Calculated properties

Compound & Symmetry & Functional & Ionization potential (IP) [eV] \\
\hline
(011)-oriented monoclinic Rb2ZnI4 surface & P21/m, monoclinic & DFT-r2SCAN & 6.0 \\
(100)-oriented monoclinic Ca2Sn3O8 surface & C2/m, monoclinic & DFT-r2SCAN & 4.4 \\